Task: estimate the DFT (PBEsol) result for TiMo3 (space group P2/m, No. 10).
Answer: Ti-site bond length averaged over the 8 nearest neighbours 2.708 Å